Simulation summary

compound; case; functional; remark; lower limit of log10 of the uptake rate on Cu(111) over that on SiOCH (150 °C); lower limit of log10 of the uptake rate on Cu(111) over that on SiOCH (250 °C); lower limit of log10 of the uptake rate on Cu(111) over that on SiOCH (350 °C); upper limit of log10 of the uptake rate on Cu(111) over that on SiOCH (150 °C); upper limit of log10 of the uptake rate on Cu(111) over that on SiOCH (250 °C); upper limit of log10 of the uptake rate on Cu(111) over that on SiOCH (350 °C)
clean Cu(111) vs. SiOCH modelled as methylated a-SiO2 with 2.8 Si-CH3/nm² and 1.4 OH/nm²; "initial uptake of RuO4 after the inhibitor acetic acid (100 Pa; a full layer wherever it stays), precursor at 10 Pa"; transition-state theory on r2SCAN+rVV10 (no better than guessing on published processes); "this method missed its lab check on sticking probabilities; first steps on ideal surfaces, not a film's selectivity; one patch of a glass that a learned potential made; the limits are for a further step that takes 1 s or no time; the slab may have a lower form; this approach missed its lab check on selectivity; uptake on Cu(111) is rough; uptake on SiOCH may be too low"; 7.9; 3.8; 2.0; 12.5; 10.9; 10.6